First-principles data

Calculations on a free-standing (-111) slab of monoclinic (P21/c) Hf₀.₅Zr₀.₅O₂ with 5 cation layers (1 HF adsorbed on each side of the slab per 44 Å² cell, alternating Hf and Zr cation planes) with r2SCAN+rVV10 (remark: not checked against measurements; sensitive to the arrangement of H) yield a mean bond length of OH bound to 2 cations (at the face with the higher vacuum level) of 2.17 Å and a mean Bader charge of OH bound to 2 cations (at the face with the higher vacuum level) of -0.68 e.

With r2SCAN+rVV10, we obtain for an unsupported (001) nanosheet comprising 6 cationic layers of antipolar Pbca-HfO₂ (orientation given for a 10.0 × 5.2 × 5.0 Å bulk cell, each surface carrying 2 adsorbed H₂O per 52 Å²) (remark: not checked against measurements; sensitive to the arrangement of H) a mean bond length of OH bound to 2 cations (at the face with the higher vacuum level) of 2.17 Å and a mean Bader charge of OH bound to 2 cations (at the face with the higher vacuum level) of -0.68 e.